Crystal  Space group  Case  Functional  Remark  Result
GeIn2Li  #216  -  RPBE  doubtful  electronic DOS in a window of about ±0.2 eV centered on the Fermi energy 0.538 states/eV per atom; average v_F 7.534 10⁵ m/s
GaN6Sc5  #10  -  SevenNet-l3i5+D3(BJ) (machine-learned potential)  without LO-TO splitting  top zone-centre optical mode 688 cm⁻¹
lithium metatantalate  #62  -  PBEsol  doubtful  harmonic mean of the directional hole effective masses 2.511 m₀
Cd3S2Te  #156  -  LDA  -  V/N 26.9 Å3/atom
SSe2Sn3  #164  lattice parameters set to Pb3SSe2 values  PBEsol+SOC  -  electronic DOS in a window of about ±0.2 eV centered on the Fermi energy 0.421 states/eV per atom
HfPtS4  P3m1  -  GW (G0W0 from PBE)  -  computed VBM–CBM gap 1.72 eV
rock-salt ScN  Fm-3m  -  LDA  -  G_Hill 178.9 GPa; VRH-averaged elastic modulus E 426.6 GPa; c11 473.0 GPa; c12 109.9 GPa; c44 177.2 GPa; polycrystalline Poisson's ratio ν (Hill average) 0.192
O6Si2Sn  #21  -  PBE  -  enthalpy of formation -2.10 eV atom⁻¹